First-principles data

We ran DFT-r2SCAN on In2AlBSb4 (Amm2) and found that its electronic density of states near the Fermi level (within about 0.2 eV) is 0.043 states/eV per atom. We ran DFT-HSE06 on LaAg3Ga (Cm) and found that its electronic density of states near the Fermi level (within about 0.2 eV) is 0.356 states/eV per atom. We ran optB88-vdW on TaWCN (P-6m2) and found that its electronic density of states near the Fermi level (within about 0.2 eV) is 0.179 states/eV per atom. We ran DFT (LDA) on CdSc4C2S (P-6m2) and found that its electronic density of states near the Fermi level (within about 0.2 eV) is 0.641 states/eV per atom. We ran optPBE-vdW on SrCo2Ge2 (I4/mmm) and found that its electronic density of states near the Fermi level (within about 0.2 eV) is 0.496 states/eV per atom. When Sc2WB6 (P6/mmm) is calculated with DFT-r2SCAN, the electronic density of states near the Fermi level (within about 0.2 eV) is 0.113 states/eV per atom, the isotropic shear modulus μ (Hill approximation) is 236.5 GPa, the Hill-averaged Young's modulus is 536.8 GPa, the elastic constant C11 is 607.6 GPa, the elastic constant C12 is 49.81 GPa and the elastic constant C13 is 124.1 GPa. When W3VCN (Imm2) (biaxially strained by +3% in the (010) plane) is calculated with LDA (VWN), the electronic density of states near the Fermi level (within about 0.2 eV) is 0.444 states/eV per atom. We ran DFT (LDA) on Ge4Si3C (Pm) (biaxially strained by -1.2% in the (100) plane) and found that its electronic density of states near the Fermi level (within about 0.2 eV) is 0.126 states/eV per atom. When PtAgIn6 (P-6m2) is calculated with MS0, the electronic density of states near the Fermi level (within about 0.2 eV) is 0.431 states/eV per atom. We ran DFT-HSE06 on VIrRh (P63/mmc) and found that its electronic density of states near the Fermi level (within about 0.2 eV) is 0.499 states/eV per atom, its isotropic shear modulus μ (Hill approximation) is 145.7 GPa, its Hill-averaged Young's modulus is 378.1 GPa, its elastic constant C11 is 529.5 GPa, its elastic constant C12 is 251.8 GPa and its elastic constant C13 is 164.2 GPa. We ran DFT-PBEsol on Co3CuAl2 (P4mm) (+3% biaxial strain in (001), no Poisson relaxation) and found that its electronic density of states near the Fermi level (within about 0.2 eV) is 0.732 states/eV per atom, its DOS spin polarization near E_F is -32.06 %, its maximum atom-resolved spin moment is 1.465 μB, its E_strained − E_unstrained is 22.97 meV/atom and its mean in-plane normal stress in the tension-positive convention is 10.01 GPa. We ran DFT (LDA) on V4Au (I4/m) (at the lattice parameters of Ta4Au) and found that its electronic density of states near the Fermi level (within about 0.2 eV) is 1.266 states/eV per atom. We ran rMS-RPBEl on Zr5Si (R32) and found that its electronic density of states near the Fermi level (within about 0.2 eV) is 0.928 states/eV per atom. When Al3BN2P2 (P3m1) is calculated with DFT-PBEsol, the electronic density of states near the Fermi level (within about 0.2 eV) is 0.075 states/eV per atom, the isotropic shear modulus μ (Hill approximation) is 72.67 GPa, the Hill-averaged Young's modulus is 185.6 GPa, the elastic constant C11 is 241.4 GPa, the elastic constant C12 is 78.51 GPa and the elastic constant C13 is 74.97 GPa. When NbW2Mo3 (Amm2) is calculated with WC, the electronic density of states near the Fermi level (within about 0.2 eV) is 0.486 states/eV per atom. When RhPtZnCd (Pmmm) (on the lattice of RhPtZnIn) is calculated with DFT-PBEsol, the electronic density of states near the Fermi level (within about 0.2 eV) is 0.430 states/eV per atom, the orientationally averaged unscreened plasma frequency is 5.590 eV and the ρ × λ (directional average) is 11.12 10⁻¹⁶ Ω m². We ran DFT-PBEsol on SrIrCuZn (R3m) (uniaxial [1-100] strain of -1.5%) and found that its electronic density of states near the Fermi level (within about 0.2 eV) is 0.447 states/eV per atom, its average band velocity magnitude at E_F is 4.767 10⁵ m/s, its E_strained − E_unstrained is 2.046 meV/atom and its uniaxial stress σ (positive in tension) is -2.155 GPa. When TiAgZnAl (F-43m) is calculated with DFT-HSE06, the electronic density of states near the Fermi level (within about 0.2 eV) is 0.418 states/eV per atom, the average band velocity magnitude at E_F is 4.262 10⁵ m/s, the isotropic shear modulus μ (Hill approximation) is 28.26 GPa, the Hill-averaged Young's modulus is 78.36 GPa, the elastic constant C11 is 128.4 GPa and the elastic constant C12 is 108.0 GPa. We ran DFT-r2SCAN on Y2Ir2In (Immm) (biaxially strained by +3% in the (100) plane) and found that its electronic density of states near the Fermi level (within about 0.2 eV) is 0.638 states/eV per atom, its E_strained − E_unstrained is 17.02 meV/atom and its mean in-plane normal stress in the tension-positive convention is 3.893 GPa. When AlB2As2Sb (Imm2) is calculated with DFT-PBEsol, the electronic density of states near the Fermi level (within about 0.2 eV) is 0.169 states/eV per atom. When Zr4N3O (Cmmm) is calculated with DFT-HSE06, the electronic density of states near the Fermi level (within about 0.2 eV) is 0.297 states/eV per atom. We ran DFT (LDA) on BaPd2P4 (I4/mmm) (at the lattice parameters of BaNi2P4) and found that its electronic density of states near the Fermi level (within about 0.2 eV) is 0.273 states/eV per atom. We ran BEEF-vdW on Mg2NbCu3 (P4/mmm) and found that its electronic density of states near the Fermi level (within about 0.2 eV) is 0.471 states/eV per atom. When VCo2Zn (P4/mmm) is calculated with OFR2, the electronic density of states near the Fermi level (within about 0.2 eV) is 1.081 states/eV per atom and the average band velocity magnitude at E_F is 1.773 10⁵ m/s. When MgY3N (Pm-3m) is calculated with DFT-HSE06 (remark: doubtful: the average over energy may be far from the value at the Fermi level itself, and can even change the other way), the electronic density of states near the Fermi level (within about 0.2 eV) is 0.908 states/eV per atom. We ran DFT-r2SCAN on HfCdZn4 (P4/mmm) and found that its electronic density of states near the Fermi level (within about 0.2 eV) is 0.276 states/eV per atom, its orientationally averaged unscreened plasma frequency is 5.291 eV, its basal-plane Drude plasma energy ħω_p is 5.626 eV, its Drude ħω_p (c-axis component) is 4.545 eV, its ρ × λ (directional average) is 14.65 10⁻¹⁶ Ω m² and its bulk resistivity × MFP, basal plane is 13.09 10⁻¹⁶ Ω m². We ran DFT-HSE06 on TiWCu (I4mm) and found that its electronic density of states near the Fermi level (within about 0.2 eV) is 0.670 states/eV per atom and its average band velocity magnitude at E_F is 3.697 10⁵ m/s. When Ti2Pt2NiCuAl2 (P-4m2) (-3% uniaxial strain along [001], other dimensions held) is calculated with SG4, the electronic density of states near the Fermi level (within about 0.2 eV) is 0.615 states/eV per atom, the E_strained − E_unstrained is 8.517 meV/atom and the uniaxial stress σ (positive in tension) is -6.564 GPa. When SrRh4P3 (P4/mmm) is calculated with r²SCAN+SOC, the electronic density of states near the Fermi level (within about 0.2 eV) is 0.324 states/eV per atom. When Zr6CuSn (Pm-3) is calculated with DFT-PBEsol, the electronic density of states near the Fermi level (within about 0.2 eV) is 0.643 states/eV per atom, the isotropic shear modulus μ (Hill approximation) is 57.32 GPa, the Hill-averaged Young's modulus is 146.7 GPa, the elastic constant C11 is 214.2 GPa, the elastic constant C12 is 59.60 GPa and the elastic constant C44 is 46.86 GPa. When SrSbAs (P3m1) (at the lattice parameters of BaSbAs) is calculated with optB88-vdW, the electronic density of states near the Fermi level (within about 0.2 eV) is 0.262 states/eV per atom. We ran DFT-HSE06 on ZrCuIn2 (P4/mmm) (at the lattice parameters of ZrAgIn2) and found that its electronic density of states near the Fermi level (within about 0.2 eV) is 0.283 states/eV per atom and its average band velocity magnitude at E_F is 7.274 10⁵ m/s.